formula	symmetry	case	method	remark	result
h-BN	-	point defect Al_{i}	DD-RSH-CAM	-	transition level ε(2−/−) measured from the VBM 6.13 eV; transition level ε(2−/−) measured down from the CBM 0.61 eV
Ca2SnO4	Imma, no. 74	small hole polaron	DFT-r2SCAN	-	trapping energy E_trap 0.35 eV; level position above the VBM 1.31 eV; strain energy of the distorted lattice 0.96 eV; hopping barrier 0.13 eV
MgMo3S4	P-1, no. 2	point defect Se_{S}, 2i, frac. coords. 0.21 0.67 0.2, growth conditions minimizing the defect's E_form	r²SCAN with HSE06 band edges	-	formation energy in the 0 charge state with the Fermi level at the valence band maximum 0.20 eV
C12H24Br2FeN24O6(1-10)	P-1, no. 2	terminated by O (out of NO2), with H (out of 3 H), H, H (out of 3 H), Br (out of BrO), O (out of BrO), 2 H (out of 3 H), 2 H (out of 3 H), H, NO (out of NO2) and C2N beneath	r²SCAN+rVV10	-	directionally averaged tensile surface stress 0.0 N/m
MgBeSn2As4	I-4, no. 82	point defect Mg_{Sn}, 2d position, fractional coordinates 0, 0.5, 0.75	r²SCAN+rVV10 with HSE06 band edges	further charges may be stable	unpaired-electron count n_unp at a net charge of -1 1; unpaired-electron count n_unp at a net charge of -2 0.00
V4W4Mo3(80-1)	C2/m, no. 12	V4W4Mo3-terminated, with V4W4Mo3 beneath	DFT-r2SCAN	-	surface energy γ 3.16 J/m^2
galena (PbS)	-	point defect Ta_{i}, optimal growth conditions for forming the defect	r²SCAN+rVV10 with HSE06 band edges	further charges may be stable	defect formation enthalpy with the Fermi energy at midgap 2.60 eV
CuMgInTe3	Cm, no. 8	point defect Zn_{Cu}	r²SCAN+rVV10 with HSE06 band edges	-	transition level ε(0/+) measured from the VBM 1.40 eV; transition level ε(0/+) measured down from the CBM 0.02 eV
C6H8CdI2N4	C2/c	(100) surface, ending in H over C, from the bulk band edges	DFT-HSE06	-	ionization potential 5.19 eV
CsB5O8	P21/c	(001) surface, ending in half a plane of O over 2 O, half a plane of B, B, half a plane of B, half a plane of O and O, from the bulk band edges	DFT-HSE06	-	ionization potential 9.67 eV
Y11Ni4In9	Cmmm	(100) surface, ending in half a plane of Y over Y	DFT-r2SCAN	-	work function Φ 3.00 eV
In2Ti2O7	C2/m, no. 12	point defect In_{i}	DFT-HSE06	-	transition level ε(+/3+) measured from the VBM 3.43 eV; transition level ε(+/3+) measured down from the CBM 1.44 eV; transition level ε(0/+) measured from the VBM 4.12 eV; transition level ε(0/+) measured down from the CBM 0.74 eV; transition level ε(−/0) measured from the VBM 4.43 eV; transition level ε(−/0) measured down from the CBM 0.43 eV